Computed values

rev-vdW-DF2 run on adsorbed O on CO-precovered (5.7 nm⁻²) Ni-terminated δ-Ni2Si(100) (cell axes ordered b < a < c), 1.05 nm² cell finished: shortest O-Si distance (adsorbate O, surface Si) = 1.61 Å, shortest O-Ni distance (adsorbate O, surface Ni) = 1.87 Å